DFT results

compound	case	theory	shortest N–Ir bond length between adsorbate and surface [Å]	shortest O–Ir bond length between adsorbate and surface [Å]	adsorbate N–N bond length [Å]	length of the N–O bond in the adsorbed state [Å]
N2O adsorbed on the Ir(111) surface precovered with 2.9 × 10^14 CH2CHCH2/cm²	surface cell area 1.03 nm²	rev-vdW-DF2	2.00	2.07	1.21	1.37